{"formula": "IrSiS", "sg": "P21/c", "case": "carriers: holes", "xc": "HSE06 without spin-orbit coupling, at 300 K", "density of states effective mass of holes mdh from HSE06 neglecting spin-orbit interaction [m0]": 1.00}
{"formula": "O36 Re1 Ta11 Y4", "sg": "P1", "xc": "r2SCANh", "remark": "the magnetic order is undecided", "net magnetic moment μ [Bohr magnetons per atom]": 0.0}
{"formula": "Al1 Cu3 O6 Sc2", "sg": "P-3m1", "xc": "DFT-r2SCAN", "shear elastic modulus [GPa]": 55, "Young's modulus of elasticity [GPa]": 147}
{"formula": "Co5Al3", "sg": "Cmmm", "case": "(110) surface", "xc": "DFT-r2SCAN", "E_surf [J/m^2]": 2.5}
{"formula": "Ca2 O3 V1", "sg": "P-3m1", "xc": "DFT-HSE06", "maximum local magnetic moment [μ_B]": 2.23, "net magnetization [T]": 0.00, "energy by which FM order is favored over the best competing order [meV per magnetic atom]": -101}
{"formula": "Ni11 Os1 P4", "sg": "P1", "xc": "DFT-r2SCAN", "shear elastic modulus [GPa]": 49, "Young's modulus of elasticity [GPa]": 138}
{"formula": "NaMnGe2O6", "sg": "C2/c", "xc": "DFT-HSE06", "remark": "the magnetic order is undecided", "net magnetic moment μ [Bohr magnetons per atom]": 0.4}
{"formula": "Al5 Co1", "sg": "I4/mcm", "xc": "DFT-r2SCAN", "bulk modulus B0 [GPa]": 110}
{"formula": "Hf5Ge3B", "sg": "P63/mcm", "xc": "DFT-PBEsol", "crystallographic density Dx [g/cm³]": 12.26, "electronic density of states at the Fermi level N(EF) [per eV per atom]": 0.58}
{"formula": "Mg26 Si1 Te27", "sg": "R3m", "case": "Mg-site Na (Na_{Mg})", "xc": "derived from HSE06, and from the study of a defect (r2SCAN, against HSE06's band edges)", "depth of the dopant acceptor level from the nearest band edge [eV]": 0.88}
{"formula": "BaRh2SiAs", "sg": "Cmcm", "xc": "DFT-r2SCAN", "shear elastic modulus [GPa]": 44, "Young's modulus of elasticity [GPa]": 112}
{"formula": "O6 Ta2 Zn1(130) slab", "sg": "Pbcn", "xc": "DFT-r2SCAN", "E_surf [J/m^2]": 1.2}